optB88-vdW//rev-vdW-DF2 gives cleavage of chlorine from surface-bound AlCl2F, with AlClF and Cl both staying adsorbed, on NiAl(100) terminated by aluminum (remark: this method puts whole depositions too far uphill) a ΔE_rxn (species adsorbed separately) of 0.01 eV. r²SCAN gives an O atom (bonded to 1 In, 1 Ga and 1 Zn; 2.95 Å from the defect) at an O vacancy with one H 3.6 Å away (charge -1; as H on metal; the missing O was bonded to 4 Zn; the metals nearest to the vacant site are Zn at 1.6 Å, In at 1.6 Å, Zn at 1.9 Å, Zn at 3.3 Å and Zn at 3.5 Å) in amorphous InGaZnO_x (In/Ga/Zn molar ratio 1/3/6) (remark: such values missed their lab check; a learned potential made the glass; metals trap two of the electrons, and in HSE06 such forms are almost never as stable as charge +1) an oxygen-17 quadrupolar coupling C_Q of 5.34 MHz and a ηQ of 0.24. r²SCAN gives As(N)–B(Ga) in wurtzite GaN [P63mc, no. 186] (charge +2, C1 symmetry, local vibrational mode: the highest of 8) a harmonic vibrational frequency shift on substituting ¹⁰B for the defect's ¹¹B of 28.9 1/cm. B2GP-PLYP-D3(BJ)//ωB97X-D3(BJ) gives vapor-phase Cr(C6H6) splitting into one chromium atom and C6H6 (remark: not checked against measurements) a bond dissociation energy D_0 of 0.26 eV. ωB97M-V//ωB97X-D3(BJ) predicts that gaseous PMe2(SiMe3) (name: dimethyl(trimethylsilyl)phosphine) (remark: not checked against measurements) has a vertical ionization potential of 8.02 eV and an IP_ad of 7.29 eV. r2SCAN+rVV10//rev-vdW-DF2 predicts that the reaction ZrI* + H* → Zr* + HI* on Si-terminated ZrSi2(021) (axes c < a < b) (remark: the same calculation in rev-vdW-DF2 missed its lab check; the path's real top is probably higher; probably too high; only an estimate, as no saddle converged) has an activation barrier with respect to the separately adsorbed reactants of 2.80 eV. HSE06 ΔSCF on r2SCAN+rVV10 geometries predicts that a Fe atom (in C4FeO4; bonded to 4 C, and to N of the surface) of the adsorbed product of the step Fe(CO)5 → Fe(CO)4* + CO on (0001) face of beta-Si3N4 bearing 6.0 NH2 and 6.0 NH species per square nanometre (coverage 0.67 × 10¹⁴ cm⁻²) (remark: its lab check passed, but had no case like this; its calibration, in a metal, may not carry over; the product may have lower forms; less sure, as electrons probably drifted into a level that the hole pulls down; less sure for a transition metal in a compound) has a Fe 2p3/2 BE (vs. E_vac of the adsorbate-free surface, one-point calibration to experiment) of 713.26 eV. r2SCAN+rVV10 gives Nb adatom on suspended single-layer 1H-MoS2 with a single Re_Mo substitution (remark: not checked against measurements; assumes that the spin changes freely; a lower state that displaces an atom of the sheet isn't counted) a permeation barrier across the sheet, referenced to the lowest-energy site of 2.82 eV. DD-PBE0 on HSE06 geometries predicts that Cl(O)–Zr(Al) in α-Al2O3 [R-3c, no. 167] (charge +1, spin 1/2, about C1 symmetry, nucleus: Al with 6 O at 1.80 to 1.99 Å, 3.18 Å from the atom with the most spin) has a ²⁷Al CQ of -4.28 MHz and a spin density integrated over the atom's Voronoi cell of 0.005 electrons. r²SCAN gives a Zn atom (bonded to 4 O; 2.43 Å from the defect) at interstitial H (charge +1; as a hydroxyl; nearest metals Zn at 2.4 Å, In at 2.6 Å, In at 2.7 Å, In at 2.7 Å and Zn at 3.0 Å) in a-InZnO (In:Zn = 2:1) (remark: not checked against measurements; a learned potential made the glass; includes a lasting rearrangement of the glass; without the cell's charged background, about 0.2 eV higher per unit of positive charge; with the core hole its sign may differ) an initial-state Zn 1s binding energy relative to the average for zinc in the defect-free film of -0.19 eV and a defect-induced initial-state shift in the Zn 1s binding energy of the same atom of 0.07 eV. rev-vdW-DF2 predicts that Sb substituted for one Si atom 4.5 Å below the Si-terminated hexagonal MoSi2(10-11) surface has a Sb z-coordinate relative to the top atoms of the clean slab (positive towards vacuum) of -4.48 Å, an off-center displacement of Sb of 0.06 Å, a distance from the antimony atom to its nearest molybdenum neighbor of 2.63 Å, a distance from the antimony atom to its nearest silicon neighbor of 2.71 Å, a partial charge on Sb from Bader analysis of -0.03 e and a largest host-lattice atomic displacement u_max of 0.26 Å. HSE06 on r2SCAN geometries gives an In atom (bonded to 5 O; 3.64 Å from the defect) at interstitial H (charge +1; as a hydroxyl; nearest metals Ga at 2.2 Å, In at 2.6 Å, In at 2.6 Å, In at 2.7 Å and In at 2.7 Å) in a-InGaO (In:Ga = 3:1) (remark: such values missed their lab check, which had only other elements; a learned potential made the glass) a ¹¹⁵In C_Q of 142 MHz. DD-PBE0 on HSE06 geometries gives La(Hf)–Li(i) in monoclinic HfO2 (charge +1, spin 1/2, about C1 symmetry, nucleus: O with 1 O at 2.13 Å and 4 Hf at 2.18 to 2.73 Å, with the most spin) an isotropic hyperfine parameter a for ¹⁷O of -67.2 MHz, an electron–nuclear dipolar coupling constant T for ¹⁷O (A∥ = A_iso + 2T) of -94.2 MHz, an e²qQ/h for ¹⁷O of -9.08 MHz and a spin density integrated over the atom's Voronoi cell of 0.579 electrons. r2SCAN ΔSCF predicts that a Zn atom (neighbours O at 1.94, 1.96, 2.01 and 2.10 Å; nearest metal Zn at 2.90 Å; 2.44 Å from the defect) at interstitial H (charge +1; as a hydroxyl; nearest metals Zn at 2.4 Å, Zn at 2.4 Å, In at 2.5 Å, In at 2.6 Å and In at 2.7 Å) in amorphous InGaZnO_x (In/Ga/Zn molar ratio 2/1/3) (remark: not checked against measurements; a learned potential made the glass; without the cell's charged background, about 0.2 eV higher per unit of positive charge) has a ΔBE(Zn 2p) relative to the Zn mean in the defect-free film of 0.34 eV. r2SCAN+rVV10 gives originally adsorbate-free Si(111) in the (2×2) adatom/rest-atom reconstruction, with 11.7 F nm⁻² added by adsorption (surface unit cell of 1.53 nm²) (remark: a rebuilt layer, which a real surface needn't reach) an initial-state mean Bader charge of the surface silicon atoms that go on to bond 1 added F of 0.03 e, a mean atoms-in-molecules (AIM) Bader charge after the modification for surface Si having 1 added F in its coordination shell of 0.88 e, an average backbond length to Si before the modification for surface Si bound to 1 of the added F (intact backbonds only) of 2.383 Å and a final mean length of surviving Si–Si back bonds at surface Si coordinated by 1 added F of 2.347 Å. r2SCAN+rVV10 predicts that the band of the symmetric N-H stretch of hydrogen-bonded NH2 bonded to Al and Hf (one mode per cell) at the reacting site after the step N-H* + N-Hf(NH2)3* → (N)2Hf(NH2)2* + NH3 (earlier: HfCl4 binds at N-H and loses Cl as HCl, then NH3 replaces the grafted group's Cl with NH2, releasing HCl (three times)) on AlN(10-10) with 1 ML NH2 atop surface Al and 1 ML H atop surface N (one per site) (0.9 nm² supercell) (remark: the product may have lower forms) has a vibrational frequency in the harmonic approximation of 3291 1/cm and a harmonic freq. (deuterated, H → D) of 2378 1/cm. r2SCAN+rVV10 gives (La, V) co-doped monoclinic HfO2 (P21/c) with 9.38% La and 9.38% V on the cation sites (fully relaxed, single Hf26La3V3O64 SQS) a mean static relative permittivity at constant strain of 23.7, a lowest principal static dielectric constant at constant strain of 18.8, an intermediate principal static κ at fixed strain of 25.1 and a largest eigenvalue of the static dielectric tensor at fixed strain of 27.2. PBEsol on HSE06 geometries predicts that N on O's site next to P on Si's site in ZrSiO4 [I41/amd] (charge +1, spin 1/2, about Cs symmetry, nucleus: Si with 4 O at 1.62 to 1.63 Å, 3.55 Å from the atom with the most spin, mean of 2 alike) (remark: the isotropic part lacks core polarization) has an isotropic hyperfine interaction with the ²⁹Si nucleus of 1.12 MHz and a ²⁹Si anisotropic hyperfine parameter b (with A∥ = a + 2b) of -0.29 MHz. LAK on r2SCAN geometries gives a Zn atom (bonded to 4 O; 3.37 Å from the defect) at an O vacancy with one H 2.2 Å away (charge -1; as H on metal; the missing O was bonded to 1 In and 2 Ga; the metals nearest to the vacant site are Ga at 1.0 Å, Ga at 1.8 Å, In at 2.7 Å, In at 3.0 Å and Zn at 3.4 Å) in amorphous InGaZnO_x (In/Ga/Zn molar ratio 2/1/1) (remark: such values missed their lab check; a learned potential made the glass; metals trap two of the electrons, and in HSE06 such forms are almost never as stable as charge +1) a ⁶⁷Zn NQCC (C_Q) of -11.2 MHz. r2SCAN with HSE06 band edges gives Cu(Nb) in ferroelectric NbLiO3 [R3c, no. 161] (each chemical potential set to the energy per atom of the pure element) (remark: not checked against measurements) a formation energy with the Fermi level at midgap of 9.90 eV and a preferred defect charge q with the electron chemical potential at mid-gap of -2 e. LDA + Kubo-Greenwood on PBEsol geometries predicts that randomly placed Ag atoms on Co sites in cubic CoSi2 [Fm-3m, no. 225] (concentration 36% on the cobalt sublattice, 12.1 per 100 sites overall, frozen ions, orientationally averaged) has a ρ0 of 40.4 micro-ohm cm and a ρ_res/c (c = defect concentration) of 3.3 μΩ cm per % of sites. HSE06 on r2SCAN geometries gives BAs:Zn (F-43m, [Zn] = 1.1×10²¹ cm⁻³, 3.12% of the B sublattice) (periodic neutral impurities, r2SCAN lattice of the undoped host, spin-orbit coupling neglected) (remark: not checked against measurements) a valence-band shift ΔEv relative to the undoped crystal, aligned at the host cores of 0.270 eV, a spectral weight retained by the valence band edge of 85 %, a zinc character of the valence band edge of 5.0 %, a CBM energy of the doped crystal relative to the pristine CBM, after alignment at the host cores of 0.066 eV, a spectral weight retained by the conduction band edge of 97 % and a CBM weight on Zn of 1.5 %. r²SCAN predicts that N_O-H complex near the a-SiO2/a-InGaZnO4 interface (depth in a-InGaZnO4 = 1.3 Å, relative to interface 1) (remark: one site in one model; includes a wider rearrangement of the stack; the passivant doesn't stay bonded at the defect; its depth differs with its charge; not checked against measurements) has a H binding energy at fixed charge state q = +2 (free-atom reference, positive = bound) of 4.19 eV. transition-state theory on r2SCAN+rVV10 predicts that a single Ru atom adsorbed on the Au(111) surface at a biaxial tensile strain of 3% (remark: not checked against measurements; the adatom is metastable, as it's lower once it enters or rearranges the surface; probably depends on the cell's size; the prefactor is assumed, and may be tenfold off) has an adatom-surface atom exchange rate per path at 25 °C of 810000 s⁻¹, an adatom-surface atom exchange rate per path at 100 °C of 1.7e+07 s⁻¹, an adatom-surface atom exchange rate per path at 250 °C of 5.2e+08 s⁻¹ and an adatom-surface atom exchange rate per path at 400 °C of 3.5e+09 s⁻¹.